Calculated properties

B2 ScPt (Pm-3m) by PBE → DOS within ~0.2 eV of EF 0.595 states/eV per atom, average Fermi velocity 7.505 10⁵ m/s
hcp titanium by PBEsol → DOS within ~0.2 eV of EF 1.020 states/eV per atom, average Fermi velocity 2.654 10⁵ m/s
orthorhombic PtNiGe2 (No. 26), ε_[001] = -3%, uniaxial by r2SCAN → DOS within ~0.2 eV of EF 0.301 states/eV per atom, strain energy per atom 7.203 meV atom⁻¹, stress along the uniaxial loading direction (positive for tension) -5.022 GPa
hexagonal Pt2Si3 (No. 194), biaxially strained by +1.6% in the (0001) plane, cell otherwise fixed by LAK → DOS within ~0.2 eV of EF 0.266 states/eV per atom
hexagonal LaPt5 (No. 191) by LAK (remark: doubtful) → DOS within ~0.2 eV of EF 0.630 states/eV per atom
cubic La2RuAlO6 (No. 225) by PBEsol → DOS within ~0.2 eV of EF 0.403 states/eV per atom
trigonal TiZr2N3 (No. 164) by r2SCAN → DOS within ~0.2 eV of EF 0.323 states/eV per atom
Mg2MoC2F (P-6m2) by r2SCAN → DOS within ~0.2 eV of EF 0.533 states/eV per atom
gray antimony (Sb), under +4.5% shear between [0001] and [1-100] by r2SCAN (remark: doubtful: the k-mesh, or the interpolation on it, may be too coarse) → DOS within ~0.2 eV of EF 0.065 states/eV per atom
SnHgSeTe, two-dimensional structure by WC → DOS within ~0.2 eV of EF 0.335 states/eV per atom
monoclinic Ir3NiGeSi3 (No. 6) by PBEsol → DOS within ~0.2 eV of EF 0.261 states/eV per atom
tetragonal Ti2AgAl (No. 123), at the lattice parameters of Ti2RuAl by PBEsol → DOS within ~0.2 eV of EF 1.172 states/eV per atom, average Fermi velocity 1.750 10⁵ m/s
Pt2GeSi (Pmc21), -2% biaxial strain in the (001) plane by PBEsol → DOS within ~0.2 eV of EF 0.240 states/eV per atom, strain energy per atom 10.23 meV atom⁻¹, ⟨σ∥⟩ (tension positive) -5.183 GPa
platinum, (001) in-plane biaxial strain of +0.8% by PBEsol → DOS within ~0.2 eV of EF 1.790 states/eV per atom, average Fermi velocity 4.280 10⁵ m/s, strain energy per atom 1.386 meV atom⁻¹, ⟨σ∥⟩ (tension positive) 1.936 GPa
InGaAsSb (P3m1), -3.6% biaxial strain in the (0001) plane by PBE → DOS within ~0.2 eV of EF 0.173 states/eV per atom, average Fermi velocity 3.600 10⁵ m/s, strain energy per atom 23.90 meV atom⁻¹, ⟨σ∥⟩ (tension positive) -3.562 GPa
rock-salt hafnium(III) nitride (No. 225) by LDA → DOS within ~0.2 eV of EF 0.293 states/eV per atom, average Fermi velocity 11.22 10⁵ m/s
cubic Ni2ZnGe (No. 225) by PBEsol → DOS within ~0.2 eV of EF 0.480 states/eV per atom, average Fermi velocity 6.334 10⁵ m/s, Hill shear modulus 40.10 GPa, Young's modulus E in the Hill approximation 111.8 GPa, C11 192.4 GPa, C12 167.9 GPa
Pb3Ge5 (P3m1), on the lattice of Sn3Ge5 by PBE → DOS within ~0.2 eV of EF 0.139 states/eV per atom
cubic trinickel aluminide (No. 225) by LAK (remark: doubtful) → DOS within ~0.2 eV of EF 0.722 states/eV per atom
GeSb2Se2Te2 (R-3m), +3% biaxial strain in the (0001) plane, other dimensions held by r2SCAN → DOS within ~0.2 eV of EF 0.095 states/eV per atom, strain energy per atom 16.88 meV atom⁻¹, ⟨σ∥⟩ (tension positive) 3.136 GPa
monoclinic NbMo (No. 10) by PBEsol → DOS within ~0.2 eV of EF 0.613 states/eV per atom
Mn3Ru3Ge2 (Amm2) by PW91 → DOS within ~0.2 eV of EF 0.912 states/eV per atom, spin polarization ratio near the Fermi energy -12.86 %, max. atomic spin moment ms 2.566 μ_B
Nb2MoN3 (Immm) by PBE → DOS within ~0.2 eV of EF 0.576 states/eV per atom
tetragonal Hf4CN2 (No. 119), biaxially strained by -2.4% in the (100) plane, cell otherwise fixed by PBEsol → DOS within ~0.2 eV of EF 0.519 states/eV per atom, ⟨σ∥⟩ (tension positive) -14.96 GPa